Computed values

Q: What does r2SCAN meta-GGA give for Li2CaThS4 (space group P2/m)?
A: The NN Li–S separation is 2.68 Å, the NN Th–S separation is 2.74 Å and the NN Ca–S separation is 2.82 Å.

Q: What does r2SCAN meta-GGA give for SrIr2Si2 (space group Fddd)?
A: The unscreened Drude plasma energy is 2.27 eV, the minimum unscreened plasma energy over polarizations is 1.60 eV, the energy of the lowest plasmon mode is 16.85 eV, the solar absorptance of an opaque sample is 56 %, the luminous transmittance of a 10 nm thick film is 47 % and the spectral width of the indefinite-permittivity range is 0.00 eV.

Q: What does HSE06 hybrid DFT give for Li6FeO4 (space group P42/nmc)?
A: The maximum absolute site-projected moment within Fe spheres is 3.29 Bohr magnetons.

Q: What does r2SCAN meta-GGA give for TbNi4As2 (space group P42/mnm)?
A: The spectral width of the indefinite-permittivity range is 0.00 eV and the ⟨ε_2^inter⟩ (800–2500 nm) is 39.

Q: What does r2SCAN meta-GGA give for LaNiRhSb2 (space group P4/nmm)?
A: The total magnetic moment per atom is 0.00 μB per atom.

Task: estimate the r2SCAN+rVV10 result for CH7F5N6O2S (space group P-1).
Answer: B/G ratio 2.40, longitudinal wave velocity 3.65 km/s, v_t 1.89 km/s, average sound speed v_avg 2.11 km/s, Debye temperature 299 K and minimum phonon thermal conductivity 0.94 W/mK

Task: estimate the r2SCAN+U result for KTl2NpF8 (space group I-4m2).
Answer: calculated energy band gap 0.91 eV

Task: estimate the r2SCAN meta-GGA result for CrRh2Zn (space group Fm-3m).
Answer: electron occupation of the 3d subshell per chromium atom 4.8, band center ε_3d − E_F of occupied Cr states -2.33 eV, electron occupation of the 4d subshell per rhodium atom 8.5, band center ε_4d − E_F of occupied Rh states -2.87 eV, electron occupation of the 3d subshell per zinc atom 10 and band center ε_3d − E_F of occupied Zn states -7.13 eV

Q: What does r2SCAN shifted to the HSE06 gap give for SrIr2P2 (space group P3221)?
A: The real part of the refractive index at 589 nm with the electric field perpendicular to c is 4.09 and the refractive index for 589 nm light polarised parallel to the c-axis is 3.56.

Q: What does HSE06 hybrid DFT give for Rb3AlP2 (space group Ibam)?
A: The calculated direct gap E_g^dir is 1.29 eV and the calculated band gap with SOC is 1.29 eV.

Q: What does r2SCAN meta-GGA give for Bi6O5F8 (space group P1)?
A: The m_h* along a is 5.9 m₀ and the effective mass of holes at 13° to the b-axis is 33 m₀.

Task: estimate the r2SCAN+U result for NaCoF6 (space group R-3m).
Answer: mean Co spin moment together with the spin it induces in its surroundings 2 Bohr magnetons

Task: estimate the r2SCAN meta-GGA result for Ba3Zn4Ga2 (space group C2/m) (remark: metallic, and in good metals electrons carry most of the heat).
Answer: B/G ratio 3.40, longitudinal wave velocity 3.05 km/s, v_t 1.40 km/s, average sound speed v_avg 1.58 km/s, Debye temperature 153 K and minimum phonon thermal conductivity 0.35 W/mK

Q: What does r2SCAN shifted to the HSE06 gap give for LiHgPO4 (space group I-4)?
A: The optical absorption edge at 1 μm⁻¹ (direct transitions only) is 4.50 eV, the calculated excess of the optical onset over the energy gap is 0.81 eV, the optical absorption edge at 10 μm⁻¹ (direct transitions only) is 5.00 eV, the α at 589 nm (direct transitions only) is 0.00 per μm and the limiting efficiency of a 0.5-micrometre-thick solar cell based on the direct absorption spectrum is 0.0 %.

Task: estimate the r2SCAN meta-GGA result for Sc11Zn4In9 (space group Cmmm).
Answer: zinc electric field gradient (V_zz) -0.93 ×10²¹ V/m², η_Q(Zn) 0.70, absolute value of the nuclear quadrupole coupling constant of zinc 2.76 MHz and frequency of the uppermost Zn NQR line 0.766 MHz

Q: What does r2SCAN meta-GGA give for Sr5O(AsO4)3 (space group P6_3/m)?
A: The total magnetic moment per atom is 0.00 μB per atom.